PW91 predicts that a sheet of In4AlGa3Se4Te4 (remark: doubtful: it includes the strain energy of another functional's geometry) has an energy of mixing from InGaSeTe and InAlSeTe as such sheets of -2.817 meV/atom. PW91 predicts that a sheet of In4Al3GaSe4Te4 (remark: doubtful: it includes the strain energy of another functional's geometry) has an energy of mixing from InGaSeTe and InAlSeTe as such sheets of -3.570 meV/atom.